First-principles data

We ran PBE+D3(BJ) on a neutral W self-interstitial in MoWSe4 (space group P-6m2) (24-atom supercell) and found that its maximum host-atom displacement is 1.044 Å.

We ran PBE+D3(BJ) on a neutral O interstitial in Se (space group P3_121) (27-atom supercell) and found that its maximum host-atom displacement is 0.475 Å.

When a neutral C interstitial in L10 FeNi (biaxial ε∥ = -4.5% on (001), 32 atoms/cell) is calculated with PBEsol, the maximum host-atom displacement is 0.145 Å.

We ran PBEsol on a neutral Se interstitial in MgZn2S2Se (space group P3m1) (24-atom cell) and found that its maximum host-atom displacement is 0.936 Å.